Calculated properties

reaction H2* → 2 H* on Si-terminated tetragonal MoSi2(112) precovered with 12.1 Si per nm², 1.24 nm² cell by harmonic transition-state theory on optB88-vdW//rev-vdW-DF2 (remark: the same calculation in rev-vdW-DF2 missed its lab check on clean surfaces' barriers; the surface itself rearranges; the layer rearranges into a lower form than its reference) => log10 of the forward rate constant in s⁻¹ at 200 °C 2.2, log10 of the forward rate constant in s⁻¹ at 300 °C 3.5, log10 of the forward rate constant in s⁻¹ at 400 °C 4.4, log10 kb (s⁻¹ per site, unit coverages) at 300 °C -2.9, log₁₀ of the surface reaction probability per collision from the gas phase at 300 °C -7.8
amorphous In-Zn-O with In:Zn = 5:1, In atom (neighbours O at 2.05, 2.21, 2.23, 2.23, 2.33 and 2.52 Å; nearest metal In at 3.11 Å; 6.82 Å from the defect) at an O vacancy holding one H (charge 0; as H on metal; the missing O was bonded to 3 In and 1 Zn; nearest metals Zn at 2.1 Å, In at 2.1 Å, In at 2.2 Å, In at 2.4 Å and In at 3.4 Å) by r2SCAN meta-GGA (remark: a learned potential made the glass; it may ionize in a larger cell; this form is never the stable one in HSE06) => site-projected s spin magnetisation (PAW sphere) 0.002 electrons, p contribution to the atom's net spin in its projector augmented-wave (PAW) sphere 0.001 electrons, net spin of d character in the atom's projector augmented-wave sphere 0.001 electrons
Σ5 (310)[001] symmetric tilt grain boundary in diamond-cubic Si by r2SCAN meta-GGA (remark: from thin grains and few k-points, so it can be tenths of an eV off) => highest occupied state energy referenced to the bulk valence-band maximum -0.22 eV, lowest unoccupied state energy referenced to the bulk conduction-band minimum 0.11 eV
fluorinated (111) facet of bixbyite In2O3 carrying 3.4 F per square nanometre, ligand transfer F* + SOCl2 → Cl* + SOFCl, which hands Cl to a top In atom (originally bonded to 3 O and 3 F), 1.78 nm² cell by ωB97M-V//r2SCAN+rVV10 (remark: not checked against measurements; the product has a lower form) => E_rxn, isolated reactants to isolated products 0.88 eV, ΔE_des of the gaseous product 0.72 eV
a-In–Ga–Zn–O with cation ratio In:Ga:Zn = 2:1:1, O atom (bonded to 2 In and 1 Zn; 3.76 Å from the defect) at an O vacancy holding one H (charge -1; as H on metal; the missing O was bonded to 2 In and 2 Zn; nearest metals Zn at 1.5 Å, Zn at 2.1 Å, In at 2.5 Å, In at 2.5 Å and In at 2.9 Å) by LAK on r2SCAN geometries (remark: such values missed their lab check; a learned potential made the glass; it may ionize in a larger cell; metals trap two of the electrons, and in HSE06 such forms are almost never as stable as charge +1; includes a lasting rearrangement of the glass) => ¹⁷O QCC (C_Q) 2.67 MHz
AcBbA BcCaB-stacked bilayer In2S3 (α-In2Se3 structure) with the tetrahedral sides facing each other, sites lettered from the bottom, anions in capitals, doped by two symmetric gates, carriers at 300 K, atoms held fixed, steps are vacuum above minus below, each extrapolated to the plane midway between the outermost atoms by rev-vdW-DF2 with spin-orbit coupling (remark: the same calculation in r2SCAN+rVV10 missed its lab check) => ΔV at nh = 3×10¹³ cm⁻² 1.7 mV, ΔV at nh = 1×10¹³ cm⁻² 3.0 mV, ΔV at nh = 0.3×10¹³ cm⁻² 5.7 mV, potential step at zero carrier density 10.4 mV, electrostatic potential step at ne = 0.3×10¹³ cm⁻² 8.7 mV, electrostatic potential step at ne = 1×10¹³ cm⁻² 5.2 mV
(100) HfF4, reaction Hf(C2H5)* + F* + C2H6(g) → Hf(C2H5)2* + HF(g) at a top Hf atom (originally bonded to 6 F), 1.52 nm² cell by RPBE//r2SCAN+rVV10 (remark: not checked against measurements) => ΔE of ligand uptake 2.92 eV
gas-phase dissociative ionization e⁻ + MgCp(NCO) → MgCp + NCO⁺ + 2 e⁻ by r2SCAN-D4//ωB97X-D3(BJ) (remark: not checked against measurements) => minimum energy thermochemically required for the reaction at 0 K 16.43 eV